We ran DD-r²SCANH with spin-orbit coupling on Te6BrCl2 [Cm] and found that its E$_g$^dir − E$_g$ (DD-r2SCANH) is 0.05 eV.

We ran DD-r²SCANH with spin-orbit coupling on Rb2YBiS4 [R-3m] and found that its E$_g$^dir − E$_g$ (DD-r2SCANH) is 0.42 eV.

We ran DD-r²SCANH with spin-orbit coupling on Ra2SrMoO6 [R-3] and found that its E$_g$^dir − E$_g$ (DD-r2SCANH) is 0.00 eV.

When orthorhombic perovskite CaCl$_3$K is calculated with DD-r²SCANH, the E$_g$^dir − E$_g$ (DD-r2SCANH) is 0.00 eV.